formula	space group	theory	remark	intrinsic thermopower at 600 K with a scattering rate proportional to the density of states [uV/K]	intrinsic thermopower at 900 K with a scattering rate proportional to the density of states [uV/K]
TaRhSn	F-43m	r²SCAN + spin-orbit coupling	The undoped crystal's own electrons and holes change the coefficient by 10 μV/K or more up to 10¹⁸ per cm³ at 900 K, and the second set's often at heavier doping and lower temperature too. Those values hang on the gap, and on giving electrons and holes the same relaxation time. HSE06 gives these bands a gap of 1.45 eV	-930	-625
Ba₅Bi₂O₂	#12	HSE06 + spin-orbit coupling	-	-548	-446